calcium nickel gallium arsenide Ca<sub>2</sub>Ni<sub>3</sub>GaAs<sub>4</sub> [P-4m2, no. 115] by DFT (r2SCAN) -> Ca 3d projected DOS at the Fermi level (states/eV per Ca atom) 0.16, Ni 3d projected DOS at the Fermi level (states/eV per Ni atom) 0.67, Ga 4s projected DOS at the Fermi level (states/eV per Ga atom) 0.18, Ga 4p projected DOS at the Fermi level (states/eV per Ga atom) 0.15, As 4s projected DOS at the Fermi level (states/eV per As atom) 0.056, As 4p projected DOS at the Fermi level (states/eV per As atom) 0.33
GdRb<sub>3</sub>As<sub>2</sub>S<sub>8</sub> [C2/c, no. 15] by r2SCAN+rVV10 -> site-averaged Gd spin moment (incl. induced contributions) 7 μ_B
Pt<sub>6</sub>Ba<sub>2</sub>SiB [R-3m, no. 166] by DFT (r2SCAN) -> volume per atom 19.1 Å³/atom
KF3 [P212121] by r2SCAN shifted to the HSE06 gap -> refractive index along the a axis at 589 nm 2.06, b-axis refractive index at 589 nm 1.98, refractive index n in the crystallographic c direction at λ = 589 nm 1.40
RbAg2ThCl8 [P-1] by r2SCAN+rVV10 -> electron density-of-states effective mass 8.1 mₑ, effective density of states in the conduction band at 300 K 5.7e+20 cm⁻³, ΔE to next CB (same spin) 3.58 eV, effective mass of a hole (m*<sub>h</sub>) 1.0 mₑ, hole density-of-states effective mass 4.2 mₑ, hole effective density of states (Nv) at 300 K 2.2e+20 cm⁻³
Ca<sub>2</sub>Au<sub>3</sub>Ga intermetallic [Pmm2, no. 25] by DFT (r2SCAN) -> nearest-neighbour bond length d(Au–Ga) 2.53 Å, Au–Au nearest-neighbor distance 2.77 Å, nearest-neighbour bond length d(Ca–Au) 3.10 Å
Ba2LaZrO6 [C2/m] by DFT (r2SCAN) -> net magnetic moment μ 0.10 Bohr magnetons per atom
Ti<sub>3</sub>Mo<sub>2</sub>Ir intermetallic [Cmmm, no. 65] by DFT (r2SCAN) -> average Bader volume per Ti atom 9.8 Å³, average Bader volume per Mo atom 19.8 Å³, average Bader volume per Ir atom 22.9 Å³
lithium silver copper bromide LiAgCu<sub>2</sub>Br<sub>4</sub> [I-42m, no. 121] by r2SCAN+rVV10 -> E<sub>form</sub> -0.66 eV per atom
yttrium rhodium gallium silicide Y<sub>3</sub>RhGa<sub>3</sub>Si<sub>2</sub> [P-62m, no. 189] by DFT (r2SCAN) -> gallium 4p occupation number per atom 2.2, occupied Ga 4p band centre relative to E<sub>F</sub> -3.62 eV, silicon 3p occupation number per atom 2.9, occupied Si 3p band centre relative to E<sub>F</sub> -3.08 eV
CaPtAl<sub>9</sub> intermetallic [P6<sub>3</sub>/mmc, no. 194] by DFT (r2SCAN) -> B<sub>0</sub> 83 GPa
CaPd<sub>6</sub>Ga<sub>12</sub> intermetallic [R-3m, no. 166] by DFT (r2SCAN) -> mean atoms-in-molecules (AIM) charge on Ca 1.43 e, mean atoms-in-molecules (AIM) charge on Pd -0.75 e, mean atoms-in-molecules (AIM) charge on Ga 0.26 e
NiRh<sub>2</sub>Pt intermetallic [P4/mmm, no. 123] by DFT (r2SCAN) -> average Bader volume per Ni atom 10.1 Å³, average Bader volume per Rh atom 13.9 Å³, average Bader volume per Pt atom 16.2 Å³
C<sub>5</sub>H<sub>5</sub>BrN<sub>2</sub> [P2<sub>1</sub>/c, no. 14] by r2SCAN+rVV10 -> bromine 4p occupation number per atom 5.0, band center ε_4p − E<sub>VBM</sub> of occupied Br states -2.96 eV
Ti2Fe2IrPtAl2 [P-4m2], 193Ir Mössbauer effect by DFT (r2SCAN) -> Ir isomer shift relative to Ir metal 1.07 mm/s
Cr2ZrTe4 [C2/m] by r2SCAN+rVV10 -> Cr-site V<sub>zz</sub> 0.39 ×10²¹ V/m², EFG asymmetry parameter η at the Cr site 0.46, absolute value of the nuclear quadrupole coupling constant of chromium 1.41 MHz, highest ν<sub>NQR</sub>(Cr) 0.729 MHz, Zr-site V<sub>zz</sub> 2.50 ×10²¹ V/m², EFG asymmetry parameter η at the Zr site 0.23
manganese cobalt boride MnCoB [Fmmm, no. 69] by DFT (r2SCAN) -> μ<sub>0M</sub> 0.80 T, spin polarization at E<sub>F</sub> 52 %
C<sub>12</sub>H<sub>12</sub>O<sub>6</sub>P<sub>2</sub> [P2<sub>1</sub>/c, no. 14] by r2SCAN+rVV10 -> conduction-band effective mass at 19° from [10−1] 3.5 mₑ, electron effective mass along b 4.9 mₑ, conduction-band effective mass at 18° from [101] 8.7 mₑ
palladium platinum germanide Pd<sub>5</sub>Pt<sub>4</sub>Ge<sub>4</sub> [I4/m, no. 87] by DFT (r2SCAN) -> germanium 4p occupation number per atom 2.7, occupied Ge 4p band centre relative to E<sub>F</sub> -4.74 eV
layered lithium cobalt oxide by r2SCAN+SOC -> valence-band spin splitting 0.00 meV, VB spin-splitting coefficient α 0.00 eV Å, conduction-electron spin splitting 0.00 meV, linear spin-splitting coefficient of the conduction band 0.00 eV Å
IrRhMn<sub>2</sub>Ti<sub>2</sub>Si<sub>2</sub> [P-4m2, no. 115] by DFT (r2SCAN) -> Pugh's ductility index (B/G) 1.84, longitudinal wave speed c<sub>L</sub> 6.85 km/s, shear-wave speed c<sub>s</sub> 3.85 km/s, average sound velocity 4.28 km/s, T<sub>D</sub> 547 K, κ<sub>L</sub>,min 1.5 W/m-K
ScCoGa intermetallic [P6<sub>3</sub>/mmc, no. 194] by DFT (r2SCAN) -> net magnetic moment μ 0.00 Bohr magnetons per atom
Zn<sub>8</sub>GaAl<sub>6</sub> intermetallic [P-3, no. 147] by DFT (r2SCAN) -> absorptive part of the interband relative permittivity at 3 eV 8.1, absorptive part of the interband relative permittivity at 5 eV 1.6
Hf2SnB [P63/mmc] by DFT (r2SCAN) -> hafnium 5d occupation number per atom 2.9, occupied Hf 5d band centre relative to E<sub>F</sub> -2.21 eV, tin 5s occupation number per atom 1.4, occupied Sn 5s band centre relative to E<sub>F</sub> -7.29 eV, tin 5p occupation number per atom 2.8, occupied Sn 5p band centre relative to E<sub>F</sub> -2.61 eV